Calculated properties

intermetallic PtAuIn₂ (P3̄m1) | r2SCAN meta-GGA | R at λ = 450 nm 50 % | R at λ = 550 nm 60 % | R at λ = 633 nm 64 % | R at λ = 650 nm 65 %
C2H5ClCuO4 (P21/c) | r2SCAN+rVV10 | net magnetization 0.090 T
Sn₃MnBr₆Cl₂ (C2/m) | r2SCAN+U+rVV10 | me* (5° from [101]) 0.34 m_e | me* along b 0.57 m_e | effective mass of electrons at an angle of 26° to the crystallographic c axis 0.90 m_e
La₄Sb₃As (Cmmm) | r2SCAN+rVV10 | interband part of Im ε(ω) at a photon energy of 0.5 eV 7.2 | interband part of Im ε(ω) at a photon energy of 0.75 eV 12 | interband part of Im ε(ω) at a photon energy of 1 eV 11 | interband part of Im ε(ω) at a photon energy of 1.25 eV 11 | interband part of Im ε(ω) at a photon energy of 1.5 eV 11 | interband part of Im ε(ω) at a photon energy of 2 eV 8.4
PdP2O7 (P21/c) | r2SCAN + SOC | spin splitting of the valence band 0.00 meV | spin-splitting parameter α of the valence band 0.00 eV Å | conduction-band spin splitting 0.00 meV | CB spin-splitting coefficient α 0.00 eV Å
intermetallic La₄Rh₇Bi₆ (Im3̄m) | r2SCAN meta-GGA | NN Rh–Bi separation 2.82 Å | NN La–Rh separation 3.24 Å
Mg(H₂PO₄)₂·4H₂O (P1̄) | r2SCAN+rVV10 | hole mass 18° off the ab-plane normal 8.7 m_e | hole effective mass mh* at 14° to the [111] axis 23 m_e
Na3MnCr3Se8 (R-3m) | r2SCAN meta-GGA | per-atom electron population of the occupied Mn(3d) states 5.3 | manganese 3d band centre (filled states only, valence band top at zero) -3.49 eV | per-atom electron population of the occupied Cr(3d) states 4.7 | chromium 3d band centre (filled states only, valence band top at zero) -2.21 eV | per-atom electron population of the occupied Se(4p) states 4.8 | selenium 4p band centre (filled states only, valence band top at zero) -2.75 eV
intermetallic Ag₅Al₇ (Pm) | r2SCAN meta-GGA | interband part of Im ε(ω) at a photon energy of 0.5 eV 153 | interband part of Im ε(ω) at a photon energy of 0.75 eV 86 | interband part of Im ε(ω) at a photon energy of 1 eV 55 | interband part of Im ε(ω) at a photon energy of 1.25 eV 38 | interband part of Im ε(ω) at a photon energy of 1.5 eV 28 | interband part of Im ε(ω) at a photon energy of 2 eV 22
Au(NO2)(NO3)4 (P21/c) | r2SCAN + SOC | spin splitting of the valence band 0.00 meV | spin-splitting parameter α of the valence band 0.00 eV Å | conduction-band spin splitting 0.00 meV | CB spin-splitting coefficient α 0.00 eV Å
Sc₃SBr₇ (P3m1) | r2SCAN+rVV10 | energy offset between the first and second valence bands 0.00 eV
lutetium iridium silicide (Lu₂Ir₃Si₅) (Ibam) | r2SCAN meta-GGA | Re(ε) at 633 nm 2.7 | ε2 at 633 nm 13